DFT results

ordered Ge$_{0.25}$Si$_{0.75}$ [P$\bar{4}$m2], substitutional W on the Si site (W$_{\mathrm{Si}}$), ordered alloy, 1c site with 4 Si nearest neighbors at an average distance of 2.36 Å by hybrid DFT (HSE06) -> shortest W–Si bond length, q = -1 2.41 Å, displacement of W from the lattice site in charge state -1 0.04 Å